DFT results

Formula  Case  Method  Remark  Log10 of the uptake rate on Ru(0001) over that on Si3N4 (150 °C)  Log10 of the uptake rate on Ru(0001) over that on Si3N4 (250 °C)
clean Ru(0001) vs. a-Si3N4, σ(NH2) = 4.3 nm⁻², σ(NH) = 4.3 nm⁻²  initial uptake of bis(ethylcyclopentadienyl)ruthenium after the inhibitor C6H6 (100 Pa; a full layer wherever it stays), at 10 Pa precursor  transition-state theory on r²SCAN+rVV10 (no better than guessing on published processes)  this method missed its lab check on sticking probabilities; first steps on ideal surfaces, not a film's selectivity; one patch of a glass that a learned potential made; the slab has a lower form; this approach missed its lab check on selectivity; uptake on Ru(0001) is rough; uptake on Si3N4 is rough  10.4  8.4